Relaxed structures from a DFT study of Ni(CH3CH(CH3)NCHCHNC(CH3)CH3)(iPr-dad) adsorbed on Ni(111)

They can include metastable forms and reference structures, such as a clean host or a free molecule. Learned potentials proposed many of the starting structures, and made any amorphous part.

A slab (C16H31N4Ni101, net moment 62.5 μB), relaxed in rev-vdW-DF2 with the first 50 atoms held:
152
Lattice="12.3637 0 0 -6.1818 10.7072 0 0 0 25" pbc="T T F"
Ni 0 0 6
Ni 2.473 0 6
Ni 4.946 0 6
Ni 7.418 0 6
Ni 9.891 0 6
Ni -1.236 2.141 6
Ni 1.236 2.141 6
Ni 3.709 2.141 6
Ni 6.182 2.141 6
Ni 8.655 2.141 6
Ni -2.473 4.283 6
Ni 0 4.283 6
Ni 2.473 4.283 6
Ni 4.946 4.283 6
Ni 7.418 4.283 6
Ni -3.709 6.424 6
Ni -1.236 6.424 6
Ni 1.236 6.424 6
Ni 3.709 6.424 6
Ni 6.182 6.424 6
Ni -4.946 8.566 6
Ni -2.473 8.566 6
Ni 0 8.566 6
Ni 2.473 8.566 6
Ni 4.946 8.566 6
Ni 0 1.428 8.019
Ni 2.473 1.428 8.019
Ni 4.946 1.428 8.019
Ni 7.418 1.428 8.019
Ni 9.891 1.428 8.019
Ni -1.236 3.569 8.019
Ni 1.236 3.569 8.019
Ni 3.709 3.569 8.019
Ni 6.182 3.569 8.019
Ni 8.655 3.569 8.019
Ni -2.473 5.71 8.019
Ni 0 5.71 8.019
Ni 2.473 5.71 8.019
Ni 4.946 5.71 8.019
Ni 7.418 5.71 8.019
Ni -3.709 7.852 8.019
Ni -1.236 7.852 8.019
Ni 1.236 7.852 8.019
Ni 3.709 7.852 8.019
Ni 6.182 7.852 8.019
Ni -4.946 9.993 8.019
Ni -2.473 9.993 8.019
Ni 0 9.993 8.019
Ni 2.473 9.993 8.019
Ni 4.946 9.993 8.019
Ni 1.228 0.709 10.034
Ni 6.186 0.709 10.017
Ni 8.649 0.719 10.018
Ni 2.494 2.85 10.014
Ni 4.944 2.835 10.022
Ni 0.003 2.85 10.031
Ni -1.244 4.997 10.022
Ni 1.238 4.99 10.012
Ni 3.721 5.003 10.016
Ni 6.193 5.004 10.048
Ni -2.485 7.137 10.023
Ni 0.002 7.133 10.024
Ni 7.4 7.14 10.035
Ni -3.71 9.293 10.036
Ni -1.238 9.273 10.022
Ni 1.238 9.268 10.029
Ni 3.705 9.273 10.018
Ni 3.708 0.723 10.05
Ni 11.13 0.72 10.054
Ni 9.917 2.844 10.066
Ni 7.421 2.879 10.054
Ni 8.64 4.984 10.056
Ni 2.5 7.118 10.072
Ni 4.941 7.125 10.064
Ni 6.174 9.302 10.059
Ni 4.955 4.226 11.944
Ni 6.203 2.098 12.002
Ni 8.657 2.127 12.011
Ni 1.272 2.202 11.998
Ni -2.458 4.279 12.021
Ni -0.025 4.317 11.996
Ni 2.44 4.318 11.97
Ni -3.692 6.45 12.004
Ni -1.251 6.432 12.028
Ni 1.207 6.43 12.013
Ni -4.945 8.593 12.007
Ni -2.47 8.563 12.029
Ni -0.007 8.553 12.032
Ni 2.451 8.555 12.033
Ni 4.9 8.583 12.006
Ni -1.209 10.665 12.003
Ni 1.23 10.685 12.03
Ni 3.642 10.682 12.002
Ni 6.175 6.476 12.123
Ni -3.715 10.686 12.051
Ni 3.762 2.108 12.165
Ni 11.132 2.12 12.192
Ni 7.41 4.274 12.201
Ni 3.694 6.373 12.231
Ni 6.111 10.689 12.157
N -0.347 1.197 13.699
C 2.13 1.418 13.732
H 2.152 0.303 13.919
C 0.808 1.999 13.881
Ni 3.707 3.949 13.951
N 7.134 4.744 14.04
C 6.609 6.076 13.995
C 5.228 6.496 14.036
N 3.321 2.089 14.11
N 4.026 5.791 14.203
H 1.252 5.875 14.243
H 6.021 1.909 14.345
H 8.118 2.346 14.333
H 7.301 6.826 14.405
H 5.151 7.539 14.37
H 0.726 2.908 14.489
H 10.196 0.792 14.645
H 5.341 9.433 14.577
H 4.201 0.252 14.661
H 9.493 3.338 14.8
H 3.034 7.552 14.83
C 11.26 0.831 14.94
C 4.098 1.273 15.088
C 8.47 3.051 15.108
C 7.637 4.278 15.145
C 1.739 5.887 15.235
C 3.127 6.503 15.177
C 5.481 1.845 15.306
C 5.495 10.143 15.403
H 1.783 4.848 15.606
H 5.42 2.857 15.743
H -5.802 10.12 15.682
H -1.099 2.873 15.762
H 1.101 6.476 15.914
H 6.059 1.197 15.984
C -0.915 1.836 16.078
H 8.519 2.552 16.086
H 2.335 0.739 16.276
H 4.896 9.827 16.273
C 3.33 1.188 16.411
C 7.511 5.004 16.45
H 0.103 1.78 16.492
H 6.666 5.703 16.457
H 8.434 5.581 16.645
C 3.763 6.488 16.572
H 4.737 6.999 16.585
H 3.199 2.196 16.839
H 10.746 1.598 16.891
H 3.908 5.449 16.91
H 3.887 0.571 17.132
H 7.401 4.288 17.277
H 3.105 6.998 17.291
